Relaxed structures from a DFT study of Co on Ti's site in SrTiO3 (I4/mcm)

They can include metastable forms, forms that only their symmetry keeps from distorting, and reference structures, such as a clean host or a free molecule. Many lattices were held, and may come from another functional. Learned potentials proposed many of the starting structures, and made any amorphous part.

A supercell with the defect (1 Co, 78 O, 26 Sr and 25 Ti atoms, net moment 1 μB), relaxed in HSE06:
130
Lattice="11.0356 -5.5178 0 8.2767 8.2767 3.913 -2.7588 2.759 11.7386" pbc="T T T"
Sr 11.013 -2.815 1.943
O 8.336 -2.689 1.924
O 5.56 -0.056 1.912
O 11.077 -0.055 1.915
Sr 2.705 0 1.949
O 2.804 2.814 1.907
Sr 8.262 -0.007 1.98
Sr 5.501 2.751 1.976
O 9.674 -4.163 3.841
O 1.391 1.426 3.806
O 4.159 1.36 3.835
O 6.915 1.435 3.81
O 9.679 1.356 3.834
O 12.44 1.425 3.823
O 15.204 1.367 3.836
O 6.976 7.008 3.825
O 4.233 -1.403 3.929
O 9.749 -1.405 3.932
O 6.995 -1.329 3.917
O 12.515 -1.331 3.915
O 4.236 4.132 3.914
O 9.737 4.126 3.925
O 15.244 4.127 3.925
O 6.987 4.194 3.91
O 12.484 4.185 3.911
O 9.651 6.894 3.865
Ti 8.243 -2.767 3.951
Ti 5.48 -0.004 3.954
Ti 11.001 -0.011 3.954
Ti 2.711 2.744 3.953
Ti 8.243 2.758 3.96
Ti 13.764 2.758 3.962
Ti 5.48 5.502 3.951
Ti 10.995 5.531 3.967
O 8.315 8.256 5.731
O 5.585 0.073 5.826
O 11.091 0.064 5.831
O 2.799 2.7 5.817
O 8.315 2.694 5.823
O 13.829 2.713 5.829
Sr 16.611 2.757 5.844
O 5.585 5.598 5.814
O 11.104 5.595 5.827
O 8.315 -2.807 5.85
Sr 11.012 -2.749 5.904
Sr 2.75 -0.006 5.901
Sr 8.258 -0.001 5.898
Sr 13.775 0.005 5.896
Sr 5.503 2.758 5.898
Sr 11.016 2.765 5.892
Sr 13.787 5.514 5.891
Sr 8.26 5.578 5.853
O 1.397 4.106 7.749
O 6.911 4.108 7.745
O 4.154 4.193 7.72
O 9.672 4.194 7.724
O 15.19 4.193 7.75
O 6.918 -1.412 7.771
O 9.67 -1.332 7.762
O 1.469 1.348 7.825
O 12.513 1.349 7.84
O 4.233 1.426 7.821
O 6.991 1.352 7.838
O 9.757 1.43 7.827
O 15.27 1.432 7.822
O 12.431 4.109 7.756
O 6.997 6.878 7.802
O 9.746 6.958 7.802
Ti 8.246 -2.76 7.875
Ti 5.484 0.002 7.871
Ti 10.998 0.008 7.87
Ti 2.72 2.759 7.872
Ti 8.237 2.766 7.869
Ti 13.769 2.756 7.867
Ti 5.482 5.519 7.864
Ti 10.999 5.513 7.867
Ti 8.247 8.274 7.886
O 11.08 -0.054 9.747
O 5.55 -0.049 9.742
O 2.824 2.826 9.735
O 8.337 2.841 9.738
O 13.852 2.827 9.746
O 5.565 5.472 9.729
O 11.064 5.473 9.734
O 8.329 8.346 9.717
O 8.332 -2.694 9.794
Sr 2.754 0.001 9.824
Sr 8.259 -0.029 9.833
Sr -0.036 2.766 9.828
Sr 5.504 2.756 9.818
Sr 11.018 2.762 9.812
Sr 2.743 5.516 9.815
Sr 8.26 5.514 9.814
Sr 13.778 5.522 9.811
Sr 5.497 8.279 9.811
O 1.398 1.423 11.637
O 6.921 1.42 11.646
O 6.916 6.949 11.635
O 12.431 6.948 11.638
O 6.978 -1.36 11.741
O 9.69 -1.421 11.729
O 4.167 1.35 11.671
O 9.676 1.351 11.659
O 12.425 1.417 11.668
Co -2.748 2.762 11.737
O 4.218 4.123 11.744
O 1.449 4.167 11.736
O 6.982 4.179 11.739
O 12.502 4.179 11.734
O 4.15 6.87 11.66
O 9.668 6.873 11.665
O 6.989 9.707 11.743
Ti 5.514 -0.03 11.781
Ti 10.997 -0.008 11.778
Ti 2.735 2.746 11.784
Ti 8.245 2.755 11.785
Ti 13.761 2.76 11.783
O 9.746 4.115 11.752
O 15.267 4.114 11.762
Ti 5.487 5.526 11.791
Ti 11.007 5.52 11.794
Ti 8.244 8.275 11.803
O 5.58 5.597 13.648
O 13.852 2.725 13.66
Sr 11.014 2.761 13.722
Sr 8.261 5.518 13.734
O 11.092 5.595 13.652
O 8.302 8.235 13.654
Sr 13.827 5.52 13.76
Sr 5.501 8.318 13.757

A supercell with the defect (1 Co, 78 O, 26 Sr and 25 Ti atoms, net moment 3 μB), relaxed in HSE06:
130
Lattice="11.0356 -5.5178 0 8.2767 8.2767 3.913 -2.7588 2.759 11.7386" pbc="T T T"
Co 11.031 -5.512 0.008
Sr 11.046 -2.771 1.93
Sr 2.747 0.014 1.929
Sr 5.531 2.779 1.937
O 8.297 -2.777 1.966
O 5.484 -0.083 1.995
O 11.012 -0.066 2.001
Sr 8.306 0.007 1.962
O 2.746 2.817 2.007
O 9.573 -4.205 3.937
Ti 8.328 -2.763 3.935
O 6.92 -1.336 3.947
Ti 5.559 0.009 3.872
Ti 11.09 -0.001 3.876
O 4.047 1.309 3.906
O 9.572 1.342 3.911
O 15.059 1.287 3.902
O 1.294 1.436 3.934
O 6.812 1.422 3.902
O 12.314 1.451 3.909
Ti 13.875 2.711 3.878
Ti 2.809 2.761 3.875
Ti 8.323 2.763 3.876
Ti 5.581 5.513 3.878
Ti 11.136 5.473 3.898
O 6.776 6.922 3.911
O 9.436 6.988 3.899
O 4.16 -1.453 3.998
O 9.677 -1.435 3.973
O 12.445 -1.317 3.996
O 15.257 4.021 3.988
O 4.165 4.06 4.008
O 9.661 4.126 4.01
O 6.913 4.177 4.004
O 12.453 4.228 3.991
Sr 2.79 0.006 5.848
O 8.242 -2.81 5.87
Sr 11.05 -2.757 5.865
Sr 8.302 -0.017 5.859
Sr 13.823 -0.015 5.863
O 5.491 0.054 5.907
O 11.008 0.052 5.903
O 2.737 2.69 5.927
O 8.24 2.69 5.916
Sr 11.06 2.733 5.867
O 13.766 2.699 5.898
Sr 5.547 2.756 5.853
Sr 16.606 2.766 5.868
Sr 8.296 5.537 5.852
Sr 13.832 5.518 5.901
O 5.477 5.568 5.923
O 10.966 5.613 5.895
O 8.258 8.216 5.958
O 6.807 -1.44 7.785
O 9.579 -1.33 7.794
Ti 5.566 0.006 7.795
Ti 11.064 -0.009 7.789
Ti 2.797 2.767 7.795
Ti 8.32 2.764 7.786
Ti 13.835 2.754 7.786
O 1.294 4.075 7.83
O 6.802 4.075 7.826
O 12.315 4.086 7.791
O 4.046 4.178 7.844
O 9.561 4.184 7.823
O 15.081 4.181 7.812
Ti 5.565 5.524 7.792
Ti 11.074 5.53 7.795
Ti 8.325 8.289 7.793
Ti 8.301 -2.76 7.862
O 1.398 1.313 7.924
O 6.912 1.314 7.916
O 12.431 1.321 7.88
O 4.158 1.417 7.924
O 9.674 1.429 7.902
O 15.187 1.427 7.91
O 6.912 6.829 7.924
O 9.682 6.943 7.927
O 8.254 -2.711 9.732
Sr 2.785 0.004 9.735
O 5.522 -0.115 9.837
Sr 8.276 -0.023 9.787
O 11.027 -0.048 9.812
Sr -0.031 2.757 9.784
O 2.74 2.794 9.843
Sr 5.533 2.779 9.758
O 8.245 2.809 9.83
Sr 11.054 2.755 9.757
O 13.744 2.809 9.811
O 5.486 5.44 9.837
O 11.001 5.445 9.829
Sr 2.755 5.538 9.754
Sr 8.303 5.533 9.764
Sr 13.831 5.514 9.774
Sr 5.536 8.294 9.782
O 8.263 8.31 9.841
Ti 10.992 0.006 11.694
Ti 5.454 0.073 11.73
O 4.067 1.264 11.736
O 9.595 1.331 11.736
O 6.841 1.361 11.738
O 12.343 1.431 11.733
O 1.252 1.453 11.744
Ti 2.732 2.84 11.71
Ti 8.296 2.792 11.699
Ti 13.798 2.753 11.699
Ti 5.537 5.542 11.7
Ti 11.077 5.533 11.706
O 4.056 6.82 11.727
O 6.817 6.92 11.746
O 12.323 6.94 11.732
Ti 8.314 8.293 11.703
O 7.083 -1.475 11.79
O 9.744 -1.407 11.805
O 4.18 4.039 11.841
O 9.671 4.075 11.824
O 15.193 4.063 11.777
O 1.448 4.199 11.817
O 6.916 4.156 11.828
O 12.438 4.186 11.827
O 9.572 6.836 11.768
O 6.92 9.691 11.773
Sr 11.06 2.745 13.655
O 13.77 2.682 13.734
Sr 8.299 5.51 13.661
Sr 13.849 5.518 13.687
O 5.492 5.578 13.747
O 11.006 5.572 13.746
Sr 5.533 8.304 13.685
O 8.202 8.249 13.765
